DFT results

Ti2Fe(110) (space group I4/mmm), 12.5 Å film / HSE06 / theoretical energy band gap 0.00 eV
CaPd2PAs(100) (space group I4mm), 8.4 Å film / PBEsol / theoretical energy band gap 0.00 eV
Nb4Ru5Ni (space group C2/m) / r²SCAN / theoretical energy band gap 0.00 eV
SrMnSi (space group P4/nmm) / N12 / theoretical energy band gap 0.00 eV
VW3N4(100) (space group Imm2), 4.2 Å film / HSE06 / theoretical energy band gap 0.00 eV
TaRh2 (space group Pnma) / HISS / theoretical energy band gap 0.00 eV
NbAu2Zn3 (space group P4/mmm) / HSE06 / theoretical energy band gap 0.00 eV
BaCaCdAs2(110) (space group Cmc2_1), 8.6 Å film / HISS / theoretical energy band gap 1.49 eV
EuC2(100) (space group I4/mmm), 3.8 Å film / PBEsol / theoretical energy band gap 0.00 eV
Ti2WAl(110) (space group P4/mmm), 6.8 Å film / r2SCAN+rVV10 / theoretical energy band gap 0.00 eV
Sr4ZnIn, (110)-oriented film, about 8 Å thick, with Al for the outermost In / optB88-vdW / theoretical energy band gap 0.00 eV
TaV3Pt4 (space group Fmm2) / HSE06 / theoretical energy band gap 0.00 eV
BeCdSe2(010) (space group Pna2_1), 11.9 Å film / HSE06 / theoretical energy band gap 3.16 eV
Sr4Sn2SbP3 (space group Cm) / HSE06 / theoretical energy band gap 0.73 eV
Hf2CuGe, (010) film, about 8 Å thick (on the ordered crystal's own axes), with Au for the outermost Cu / HSE06 / theoretical energy band gap 0.00 eV
HfCo6Zn5, (010) film, about 12 Å thick ({110} on the underlying cubic axes) / HSE06 / theoretical energy band gap 0.00 eV